Computed values

Task: estimate the GGA-PBE result for TaHf6C7 (C2/m).
Answer: unit-cell parameter a 10.84 Å, lattice constant b 3.267 Å, lattice constant c 9.793 Å, ρ_calc 12.86 g cm⁻³, mean nearest-neighbor separation 2.292 Å and conventional-cell β 95.75 °

Task: estimate the SevenNet-l3i5 (machine-learned potential) result for Al5ScN6 (R3).
Answer: Voigt–Reuss–Hill shear modulus 93.04 GPa, polycrystalline Young's modulus (Hill) 238.1 GPa, C11 324.0 GPa, C12 142.2 GPa, C13 114.6 GPa and C33 251.0 GPa

Q: What does MACE-MPA-0 (machine-learned potential) give for Nb2S5 (Pmm2)?
A: The softest optical mode frequency at q = 0 (negative if unstable) is -71.37 cm⁻¹.

Task: estimate the PET-OMat-S (machine-learned potential) result for In2CS (R3m) (-2% biaxial strain in the (0001) plane).
Answer: strain-induced change in total energy 8.864 meV/atom and mean in-plane normal stress in the tension-positive convention -3.452 GPa